Calculated properties

Formula & Symmetry & Case & Functional & Result \\
\hline
Ba$_4$Cu$_2$O$_7$ & P2$_1$/c, monoclinic & (001) surface, top layer O, then Ba, O and Cu, from the bulk band edges & DFT-HSE06 & ionization energy 4.9 eV \\
Al$_4$SnSe$_7$ & Pc, monoclinic & antisite Al on the Sn sublattice (Al$_{\mathrm{Sn}}$), growth conditions most conducive to defect formation & r²SCAN+rVV10 with HSE06 band edges & formation energy with Fermi level at valence band top (charge +1) -0.13 eV; formation energy with Fermi level at valence band top (charge 0) 1.62 eV; formation energy with Fermi level at valence band top (charge -1) 3.77 eV \\
Ho(TeO3)Cl & Pnma & (001) surface, ending in Cl over O & DFT-r2SCAN & surface energy 0.7 J/m² \\
Ag2Cu(NO3)4 & P-1 & (011) surface, ending in 2 O over O, from the bulk band edges & DFT-r2SCAN & electron affinity 5.3 eV \\